Task: estimate the BEEF-vdW result for monoclinic Hf2 S3 Se3 Zr1 (Cm, No. 8) (remark: doubtful: it includes the strain energy of another functional's geometry).
Answer: E$_{mix}$ (ref. HfSSe and ZrSSe, both Cm) -0.521 meV atom⁻¹